Calculated properties

Within DFT (PBEsol), Na₂PtS₂ (space group Immm, No. 71) (-1.6% uniaxial strain parallel to [010]) is found to have a harmonic mean of the directional hole effective masses of 1.077 m_0, an elastic strain energy of 1.301 meV/atom and a uniaxial stress σ (positive in tension) of -1.191 GPa.
CuGaSe₂ (space group Ibam, No. 72) was studied in rev-vdW-DF2, where its harmonic mean of the directional hole effective masses equals 0.317 m_0. As measured, CuGaSe2 (I-42d) has a hole mass of 1.2 m_e.
Tl₃NbO₄ (space group I4̄2m, No. 121) was studied in DFT (PBEsol), where its harmonic mean of the directional hole effective masses equals 0.892 m_0.
C₄H₁₂Cl₂CoN₂₀ (space group P4nc, No. 104) (at 4 GPa) was studied in DFT (PBEsol) (remark: doubtful), where its harmonic mean of the directional hole effective masses equals 1.084 m_0.
Within HSE06 hybrid DFT, MgZnNa4Si2Se8 (space group Amm2) (at 1 GPa) (remark: doubtful) is found to have a harmonic mean of the directional hole effective masses of 0.997 m_0.
Within r2SCAN+D3(BJ), SnO (space group Pmn2₁, No. 31) (-0.5% biaxial strain parallel to (100)) is found to have a harmonic mean of the directional hole effective masses of 0.725 m_0.
ordered Ge₀.₄Si₀.₆ (space group Imma, No. 74) ((010) in-plane biaxial strain of +2%, no out-of-plane cell relaxation) was studied in DFT (PBEsol), where its harmonic mean of the directional hole effective masses equals 0.139 m_0, its elastic strain energy equals 10.26 meV/atom and its average of the two in-plane principal stresses (tension taken as positive) equals 3.841 GPa.
SrPbLa₂CoTe₂O₁₂ (space group R3, No. 146) (at the lattice parameters of BaSrLa₂CoTe₂O₁₂) was studied in r2SCAN meta-GGA (remark: doubtful), where its harmonic mean of the directional hole effective masses equals 7.774 m_0.